- ordered Ga0.75Al0.25P (space group P-43m), niobium substituting for aluminum (Nb_Al), an ordered alloy: HSE06 distance from the Nb atom to its nearest neighbour, P (charge +1) 2.42 Å, displacement of the Nb atom from the lattice site (charge +1) 0.02 Å, distance from the Nb atom to its nearest neighbour, P (charge 0) 2.44 Å, displacement of the Nb atom from the lattice site (charge 0) 0.01 Å, distance from the Nb atom to its nearest neighbour, P (charge -1) 2.44 Å, displacement of the Nb atom from the lattice site (charge -1) 0.14 Å